Calculated properties

rev-vdW-DF2//r2SCAN+rVV10 run on Si(001)-(2×1):H surface with SB steps of the rebonded type, bare only at the reaction site, reaction GeH3SiH3(g) → GeH3* + SiH3* (dissociative adsorption) at two neighbouring rebonded atoms at a step's foot (bare Si and bare Si), A = 4.73 nm² per surface cell (remark: r2SCAN+rVV10 missed its lab check on barriers; other bonds change too; the product isn't quite the equation's) finished: backward reaction barrier = 1.10 eV
r2SCAN+rVV10 run on amorphous SiO2 with 4.1 OH per nm², reaction O-H* + O-AlCl2* → (O)2AlCl* + HCl (later ligand exchange; following O-H* + AlCl3 → O-AlCl2* + HCl; the grafted Al is bonded to one O and one OH of the surface), 1.45 nm² cell (remark: this method missed its lab check on barriers; one patch of a glass that a learned potential made; other bonds change too) finished: ΔE‡_rev (adsorbed products) = 0.39 eV, overall energy barrier including desorption (largest rise from any state to a later one) = 1.88 eV
RPBE//r2SCAN+rVV10 run on amorphous HfO2 with 6.7 F/nm², etch step *HfF4 + *O + HF(g) + H2O(g) → *HfF4-F + *O-H + H2O(g) (HF splitting its H-F bond over HfF4 and O, with H2O as the proton's relay), seven-coordinate hafnium site, initial bond distances 1.96, 2.03, 2.03 Å to oxygen and 2.16, 2.18, 2.25, 2.43 Å to fluorine, 1.19 nm² cell (remark: not checked against measurements; a barrierless path may exist; a higher saddle may lie on the way; one patch of a glass that a learned potential made; one site of one small amorphous model; other bonds change too; the product isn't quite the equation's; the saddle covers only a later part of the step; the saddle covers only part of the step; the surface is metastable, as it has a lower form) finished: barrier for the reverse step, starting from the adsorbed products = 0.37 eV
rev-vdW-DF2//r2SCAN+rVV10 run on otherwise H-terminated Si(110), reaction GeH3* + H* → GeH2* + H2(g) (elimination from an adsorbed fragment; the group's H leaves with the other site's H) at two bonded surface atoms (Ge-GeH3 and Ge-H), A = 1.25 nm² per surface cell (remark: not checked against measurements; may be too high, as the path was followed without spin; the path's product lies well above the lowest) finished: ΔE‡_rev (adsorbed products) = 0.27 eV